* hexagonal La2O3, complex of an Al atom occupying a La lattice site and a F atom occupying an O lattice site, charge 0, spin 1/2, on the O site with 6 La at a mean 2.73 Å, about C1 symmetry, nucleus: La with 7 O at 2.33 to 2.87 Å, 3.7 Å from the atom with the most spin: HSE (remark: the cell is far too small for this state; the isotropic part lacks core polarization) ¹³⁹La isotropic hyperfine coupling constant 36.2 MHz, ¹³⁹La dipolar hyperfine term A_dip (A∥ = A_iso + 2A_dip) 5.06 MHz